crystal & symmetry & case & theory & remark & result & measured \\
\hline
monoclinic Cr1 H2 O4 V1 & C2/m & temperature: 300 & Boltzmann equation in r2SCAN+rVV10 & without scattering by spins & BTE-calculated mean phonon thermal conductivity κph at 300 K using the r²SCAN functional 52.69 W/m-K; smallest principal value of the lattice thermal conductivity tensor at 300 K from r²SCAN with van der Waals interactions 26.25 W/m-K; κL,max/κL,min at 300 K (r2SCAN, BTE) 2.57 & - \\
rhombohedral Ba6 Cd7 Ge30 K2 Sn9 (2-1-13) & R3 & - & r2SCAN+rVV10 & may be polar & specific surface energy 0.80 J m-2 & - \\
monoclinic Be3 Ni1 & P21/m & - & r2SCAN & - & ρ_calc 4.28 g/cm^3; formation energy with respect to competing phases 8 meV/atom; cohesive energy Ec 4.30 eV atom⁻¹; DOS at the Fermi level 0.26 per eV per atom & - \\
tetragonal B6 Ba4 Be2 Cl2 I1 Na1 O18 Zr2 & P42nm & - & PBEsol & - & minimum principal strain per unit electric field along the polar axis -5.7 pC/N; largest squared coupling factor of the thickness-shear mode 11.0 %; largest thin-film transverse piezoelectric coefficient e31,f 0.67 C/m²; maximum energy harvesting figure of merit e31,f²/ε 4.6 GPa & - \\
rhombohedral Hf1 N3 Nb1 & R-3 & - & HSE06+D3 & - & heat of formation -1.32 eV atom⁻¹ & - \\
rhombohedral Ba1 Eu1 F4 & R-3m & - & r2SCAN & - & shear modulus 28 GPa; E 74 GPa & - \\
cubic Ni1 O8 Zn6 & Fm-3m & - & r2SCAN+U & - & ρ_calc 6.37 g/cm^3 & - \\
tetragonal Mo1 Si3 Tc4 & I4/mcm & - & r2SCAN & - & heat of formation -0.42 eV atom⁻¹ & - \\
tetragonal Ag4 Cd3 Zn1 & P4/mmm & start: r²SCAN & G₀W₀@r2SCAN & - & excited-electron lifetime at 2 eV from one-shot GW 18.7 fs; electron IMFP at 2 eV (G0W0) 24.0 nm; τh at 2 eV (G₀W₀) 13.2 fs; hole λ_inel (2 eV, G₀W₀) 17.0 nm; electron IMFP at 5 eV (G0W0) 4.8 nm & - \\
chalcopyrite beryllium silicon nitride & I-42d & temperature: 300, bands: hse06, carriers: holes, doping: 19 & strained cells' levels (r2SCAN, without spin-orbit coupling) & - & valence-band deformation potential 2.1 eV & - \\
Tl6Ti2O6S & P21/m & - & r2SCAN+rVV10 & - & maximum acousto-optic figure of merit M2 for longitudinal waves 720.47 10⁻¹⁵ s³/kg; Brillouin figure (n⁷p²/ρv)_max 4184 10⁻⁹ m² s/kg; pressure coefficient of the mean refractive index 102.21 10⁻³ per GPa & - \\
Sc4As3Te & Cmmm & - & r2SCAN+rVV10 & - & ρ_calc 5.15 g/cm^3; formation energy with respect to competing phases 36 meV/atom; cohesive energy Ec 5.13 eV atom⁻¹; DOS at the Fermi level 0.26 per eV per atom & - \\
triclinic Be6 Ge2 O12 Si1 & P-1 & - & r2SCAN & - & ρ_calc 3.58 g/cm^3; formation energy with respect to competing phases 4 meV/atom; cohesive energy Ec 5.93 eV atom⁻¹ & - \\
tetragonal C5 N13 Na9 Sr1 & P4/mmm & - & r2SCAN & - & optical dielectric constant 2.80; wavenumber of the softest optical phonon -112 cm⁻¹; highest phonon frequency at Γ with the non-analytical term correction 2179 cm⁻¹ & - \\
rhombohedral Au3 Cu3 Nb2 Se8 & R3m & temperature: 600, bands: hse06, carriers: holes, doping: 19 & AMSET without the carriers' screening of phonons (r2SCAN's bands fitted to HSE06's, with spin-orbit coupling) & - & AMSET-calculated hole mobility μh at 600 K 44 cm2/V·s; hole mobility μh at 600 K along the second-highest-mobility axis (AMSET) 47 cm2/V·s; relative contribution of polar optical phonons to hole scattering in the pure crystal at 600 K 88 %; polar optical phonon scattering rate of holes in the pure crystal at 600 K 40.8 per ps; AMSET carrier mobility at a p-type doping level of 10¹⁹ cm⁻³ and T = 600 K 26 cm2/V·s; AMSET-predicted p-type electrical conductivity at a carrier density of 10¹⁹ cm⁻³ and T = 600 K 42 S/cm & - \\
orthorhombic Al2 Cd1 N4 Si1 & Pnma & - & HSE06 & - & calculated min. direct gap 3.97 eV; calculated electronic band gap Eg with SOC included 3.89 eV & - \\
orthorhombic O3 Pt1 Sr1 & Cmcm & - & a fit to the RPA's screening (on r2SCAN's bands) & - & inverse screening length μ 1.44 Å⁻¹ & - \\
rhombohedral As1 Lu2 Te1 & R-3m & start: PBEsol & G₀W₀@PBEsol & - & electron lifetime at 2 eV (G0W0 on PBEsol) 6.7 fs; electron inelastic mean free path at 2 eV (G0W0 on top of PBEsol) 3.1 nm; hole lifetime at 2 eV (G0W0 on PBEsol) 17.8 fs; hole λ_inel (2 eV, G₀W₀ on PBEsol) 9.3 nm; electron inelastic mean free path at 5 eV (G0W0 on top of PBEsol) 0.9 nm & - \\
zinc-blende magnesium selenide & - & - & r2SCAN+rVV10 & - & heat of formation -1.45 eV atom⁻¹ & MgSe (phase not stated): formation enthalpy -65.2 kcal/mol, or -1.41 eV/atom (298 K) \\
K3Bi2ScS6 & P-3m1 & - & HSE06 & - & highest Γ-point phonon frequency without LO–TO splitting (HSE06) 333 cm⁻¹; maximum IR mode intensity calculated with HSE06 2575 km/mol per formula unit; summed intensity of all IR-active modes per unit volume with the HSE06 hybrid functional 20.99 km/mol per Å³; relative contribution of the most intense peak to the total infrared intensity at the HSE06 level 40 %; position of the strongest IR peak (HSE06) 132 cm⁻¹ & - \\
ICl3 & Pnma & - & HSE06+D3 & - & magnetic moment per atom 0.00 Bohr magnetons per atom & - \\
orthorhombic La1 Lu1 O6 Sc2 (0 0 1) & Pmc21 & - & r2SCAN & - & specific surface energy 1.33 J m-2 & - \\
rhombohedral O4 S4 Ti1 Zr3 & R3 & - & r2SCAN & - & calculated electronic band gap 2.04 eV & - \\
orthorhombic scandium(III) sulfide (Sc2S3) & Immm & - & r2SCAN & - & magnetic moment per atom 0.00 Bohr magnetons per atom & - \\
orthorhombic F15 Ho4 Li3 & Pmma & - & r2SCAN & - & heat of formation -4.11 eV atom⁻¹ & - \\
tetragonal Be1 O7 Si2 Sr2 & P-421m & - & r2SCAN & - & average volume per atom 12.5 A^3/atom & - \\
tetragonal Ca3 Mn4 Na1 Sn4 & P4mm & - & r2SCAN & - & magnetic moment per atom 0.00 Bohr magnetons per atom & - \\
hexagonal C2 Re3 W1 & P-6m2 & - & r2SCAN & - & shear modulus 273 GPa; E 671 GPa & - \\
cubic Ba2 Cs2 F24 Ga4 Mg7 & Fd-3m & - & r2SCAN & - & heat of formation -3.33 eV atom⁻¹ & - \\
Be2PoTe & P-4m2 & - & r2SCAN+rVV10 & - & Debye sound velocity 2.74 km/s; longitudinal sound velocity along the fastest direction 4.40 km/s; minimum acoustic velocity v_min over all propagation directions 2.11 km/s; acoustic impedance Z (polycrystal) 26.0 MRayl; amorphous limit of the lattice thermal conductivity at 300 K from the Cahill model 0.59 W/m-K & - \\
tetragonal Cu2 Si1 Te4 Zn1 & I-4 & temperature: 300 & Boltzmann equation in PET-MAD, on a structure that the potential relaxed and DFT didn't & - & off-diagonal fraction κOD/κL at 300 K (phonon Boltzmann transport, MLFF) 0.81 %; proportion of heat-carrying phonon scattering due to 4-phonon interactions at 300 K (Peierls-Boltzmann equation, machine-learning force field) 12.9 %; MFP below which phonons contribute 50% of κ_lat at 300 K (ML potential, BTE) 174.5 nm; a-axis lattice thermal conductivity at 300 K (BTE, machine-learned potential) 9.03 W/m-K; b-axis lattice thermal conductivity at 300 K (machine-learned interatomic potential, phonon BTE) 9.03 W/m-K; c-axis phonon thermal conductivity κph at T = 300 K (Boltzmann transport equation, MLFF) 9.43 W/m-K & - \\
orthorhombic Cs2 Pt1 Te2 & Immm & temperature: 600, bands: hse06, doping: 21 & Boltzmann transport at a constant relaxation time (r2SCAN's bands fitted to HSE06's, with spin-orbit coupling) & - & Seebeck coefficient at 600 K and an electron concentration of 10²¹ cm⁻³ in the constant relaxation time approximation -106 μV K⁻¹; electron conductivity effective mass at n = 10²¹ cm⁻³ and 600 K 0.79 m₀; complexity factor Nv*K* for n-type doping of 10²¹ carriers/cm³ at 600 K 3.8; (S²σ)_max for electron doping (CRTA, τ = 10 fs, T = 600 K) 45.1 μW/(cm K²); n-type PF_max (best axis, 600 K, τ = 10 fs) 81.6 μW/(cm K²); n-type PF_best/PF_worst at 600 K and the optimal doping for the best axis 34.6 & - \\